First-principles data

DFT (r2SCAN) run on InNi₃Pb₂ (space group P6/mmm, #191) finished: volume per atom = 18.2 Å3/atom
DFT (r2SCAN) run on BrLuO₃Ti (space group C2/m, #12) finished: volume per atom = 15.3 Å3/atom